Simulation summary

Compound & Symmetry & Functional & Remark & Energy of mixing from Al2InB3Sb6 and Al2InB3As6 in the Cm structure [meV/atom] \\
\hline
Al$_2$InB$_3$SbAs$_5$ & Cm, No. 8 & WC & doubtful: it includes the strain energy of another functional's geometry & -35.56 \\